[MACE-MPA-0 (machine-learned potential)] Ti3Mo2Ru5 intermetallic in P4/mmm: shear modulus (Hill average) = 95.89 GPa, Young's modulus (Hill average) = 255.4 GPa, elastic constant C11 = 418.8 GPa, elastic constant C12 = 138.7 GPa, elastic constant C13 = 196.7 GPa, elastic constant C33 = 375.7 GPa
[r²SCAN] LaPtAu2 intermetallic in C2/c, uniaxial strain ∥ [100]: +1.6%: longest distance from Pt to its first shell of neighbours = 3.164 Å, mean transverse strain = -0.603 %